Formula & Space group & Theory & Remark & ΔE_mix vs. C2/m CsNaCdO₂ and C2/m RbNaCdO₂ [meV atom⁻¹] \\
\hline
Cd₂Na₂RbCsO₄ & Cm, #8 & HSE06 & doubtful: it includes the strain energy of another functional's geometry & 1.836 \\